Computed values

| crystal | space group | case | functional | remark | result |
|---|---|---|---|---|---|
| Fe-Co compound Fe₃Co₄ | - | (001) film, approximately 10 Å thick, {100} in cubic notation, with manganese replacing the outermost cobalt | GGA-PBEsol | - | DOS near EF (about ±0.2 eV) 0.583 states/eV per atom; spin polarisation near the Fermi level -32.11 %; maximum local spin moment 3.620 μB |
| Ca-Ni-In compound CaNiIn₂ | - | (001) film, ca. 8 Å thick, outermost indium exchanged for tin | AM05 | - | DOS near EF (about ±0.2 eV) 0.687 states/eV per atom |
| Ba-Pt-Cu-Ga compound BaPt₂CuGa₄ | R-3m, #166 | - | r2SCAN+SOC | - | DOS near EF (about ±0.2 eV) 0.401 states/eV per atom |
| Ca-Rh-Bi compound CaRhBi | Pnma, #62 | (010) face, 7.0 Å thick film | rev-vdW-DF2 | - | DOS near EF (about ±0.2 eV) 0.802 states/eV per atom |
| La-Pt-Ga compound LaPt₂Ga | P6₃/mmc, #194 | (11-20) face, 10.9 Å thick film | vdW-DF-C09 | - | DOS near EF (about ±0.2 eV) 0.482 states/eV per atom |
| La-In-Ga compound La₂InGa | Fm-3m, #225 | (110) face, 10.8 Å thick film | r2SCAN+D3(BJ)-ATM | - | DOS near EF (about ±0.2 eV) 0.714 states/eV per atom |
| FeCo5 | P-62m | (10-10) surface, 11.1 Å film | DFT-LDA | - | DOS near EF (about ±0.2 eV) 1.086 states/eV per atom; spin polarisation near the Fermi level -51.79 %; maximum local spin moment 2.462 μB |
| Cs₂WBr₆ (cesium tungsten bromide) | Fm-3m, #225 | (111) face, 6.1 Å thick film | optB88-vdW | - | DOS near EF (about ±0.2 eV) 1.523 states/eV per atom |
| Sc7Ge2Te2 | Imm2 | (010) surface, 20.6 Å film | GGA-PBEsol | - | DOS near EF (about ±0.2 eV) 1.085 states/eV per atom |
| Sc-Zn-In compound ScZnIn | P-62m, #189 | (10-10) face, 6.6 Å thick film | r²SCAN | - | DOS near EF (about ±0.2 eV) 0.856 states/eV per atom |
| Hf₂ZnSi (hafnium zinc silicide) | P2₁/m, #11 | (010) face, 9.2 Å thick film | HSE | - | DOS near EF (about ±0.2 eV) 0.633 states/eV per atom |
| Ta-Al compound Ta₃Al | Cmcm, #63 | - | r²SCAN | - | DOS near EF (about ±0.2 eV) 0.439 states/eV per atom |
| NaReF₆ (sodium rhenium fluoride) | Fm-3m, #225 | (001) face, 8.4 Å thick film | r2SCAN+D3(BJ)-ATM | doubtful: the run may have ended in a false, metastable or unconverged electronic or spin state | DOS near EF (about ±0.2 eV) 0.716 states/eV per atom |
| Fe-Ir compound Fe₅Ir | P4/mmm, #123 | (101) face, 8.0 Å thick film | GGA-PBEsol | - | DOS near EF (about ±0.2 eV) 1.148 states/eV per atom; spin polarisation near the Fermi level 1.04 %; maximum local spin moment 2.910 μB |
| AgInSe₂ (silver indium selenide) | R-3m, #166 | (11-20) face, 5.9 Å thick film | HSE | - | DOS near EF (about ±0.2 eV) 0.136 states/eV per atom |
| Ge2Si2C | Cm | - | r2SCAN+rVV10 | - | DOS near EF (about ±0.2 eV) 0.035 states/eV per atom |
| RuRh3 | Pm-3m | (311) surface, 9.1 Å film | HSE | - | DOS near EF (about ±0.2 eV) 1.035 states/eV per atom |
| Ti-Ta-Mo compound Ti₂TaMo₆ | C2/m, #12 | (010) face, 19.8 Å thick film | rMS-RPBEl | - | DOS near EF (about ±0.2 eV) 0.899 states/eV per atom |
| OsO₂Cl₂ | I4/mmm, #139 | sheet, 3L | rVV10 | doubtful | DOS near EF (about ±0.2 eV) 0.931 states/eV per atom |
| Ta-Pt compound TaPt₂ | Immm, #71 | (010) face, 9.8 Å thick film | BLYP | - | DOS near EF (about ±0.2 eV) 0.801 states/eV per atom |
| ZrCr₆Ge₆ (zirconium chromium germanide) | P6/mmm, #191 | (10-11) face, 11.5 Å thick film | GGA-PBEsol | - | DOS near EF (about ±0.2 eV) 0.843 states/eV per atom |
| Ba-Ga-Sn compound Ba₂GaSn₆ | Fm-3m, #225 | (110) face, 7.2 Å thick film | HSE | doubtful | DOS near EF (about ±0.2 eV) 0.472 states/eV per atom |
| CuAuO₂ (copper gold oxide) | P6₃/mmc, #194 | (10-10) face, 7.7 Å thick film | HSE | - | DOS near EF (about ±0.2 eV) 0.205 states/eV per atom; spin polarisation near the Fermi level 30.49 %; maximum local spin moment 0.492 μB |
| MnCoO₄ (manganese cobalt oxide) | Imma, #74 | (110) face, 4.0 Å thick film | GGA-PBEsol | - | DOS near EF (about ±0.2 eV) 0.401 states/eV per atom; spin polarisation near the Fermi level 89.71 %; maximum local spin moment 1.626 μB |
| Sc-Ru-Au compound Sc₃Ru₂Au | P4/mmm, #123 | (110) face, 9.2 Å thick film | HISS | - | DOS near EF (about ±0.2 eV) 0.485 states/eV per atom |
| Mo₃N₂ (molybdenum nitride) | R-3c, #167 | (10-11) face, 4.2 Å thick film | HSE | - | DOS near EF (about ±0.2 eV) 0.343 states/eV per atom |
| TaW2Mo | Fm-3m | (110) surface, 4.5 Å film | AM05 | - | DOS near EF (about ±0.2 eV) 0.926 states/eV per atom |
| Heusler AlAu₂Sc | - | - | HSE | - | DOS near EF (about ±0.2 eV) 0.368 states/eV per atom; average band velocity magnitude at EF 8.247 10⁵ m/s |
| Nb₄AlB (niobium aluminum boride) | P4/mcc, #124 | (101) face, 3.9 Å thick film | GGA-PBEsol | - | DOS near EF (about ±0.2 eV) 0.805 states/eV per atom |
| LaY₄Se₅ (lanthanum yttrium selenide) | R-3m, #166 | (11-20) face, 6.1 Å thick film | HSE | - | DOS near EF (about ±0.2 eV) 0.497 states/eV per atom |
| Ga2PSb | C2/m | (010) surface, 3.7 Å film | GGA-PBEsol | doubtful | DOS near EF (about ±0.2 eV) 0.478 states/eV per atom |
| Cr₂La₂CSi₂ | I4/mmm, #139 | (100) face, 4.0 Å thick film | GGA-PBEsol | - | DOS near EF (about ±0.2 eV) 0.789 states/eV per atom; spin polarisation near the Fermi level -16.46 %; maximum local spin moment 0.661 μB |